Simulation summary

| compound | symmetry | case | functional | remark | conductivity effective mass m*_a (300 K) [mₑ] | c-axis conductivity mass at 300 K [mₑ] |
|---|---|---|---|---|---|---|
| 1T-SnSe2 | P-3m1 | electrons | PBEsol on HSE06 bands | - | 0.30 | 0.50 |
| stannite-type copper zinc germanium sulfide | - | n-type conduction | PBEsol on HSE06 bands+SOC | - | 0.22 | 0.25 |
| geikielite (MgTiO3) | R-3 | electrons | PBEsol on HSE06 bands | At their thermal speed the carriers would travel less than 0.5 nm between collisions, so transport in bands, which the calculation assumes, doesn't hold | 3.6 | 10 |
| hexagonal zinc sulfide | - | n-type conduction | PBEsol on HSE06 bands | - | 0.22 | 0.19 |
| α-alumina | - | n-type conduction | PBEsol on HSE06 bands | - | 0.38 | 0.41 |
| CdZnTe2 | P-4m2 | holes | PBEsol on HSE06 bands+SOC | - | 0.45 | 0.59 |
| Ge8Te7Se | R3m | electrons | PBEsol on HSE06 bands+SOC | Along at least one direction, the mobility isn't converged | 0.46 | 0.11 |
| magnesium germanium arsenide | I-42d | p-type transport | PBEsol on HSE06 bands+SOC | - | 0.50 | 0.24 |
| β-germanium nitride | - | p-type transport | PBEsol on HSE06 bands | At their thermal speed the carriers would travel less than 0.5 nm between collisions, so transport in bands, which the calculation assumes, doesn't hold | 9.4 | 1.3 |